Computed values

Formula	System	Functional	Remark	Core-level C 1s binding-energy shift (relative to C bonded to 2 H and 2 C in gaseous butanal, a mean over 2 such atoms) [eV]
dehydrated amorphous SiO2 surface exposing strained silicon atoms and bearing 1.4 free OH groups per square nanometer	C atom (in C4H8O; bonded to 2 H and 2 C; one of 2 alike) of reacted butanal (inserted into a surface Si-O bond), coverage 0.69 per nm²	PBEsol ΔSCF on r2SCAN+rVV10 geometries	not checked against measurements; one small patch, and a learned potential made the glass; the surface is metastable, as it has a lower form; other products may be lower	-0.74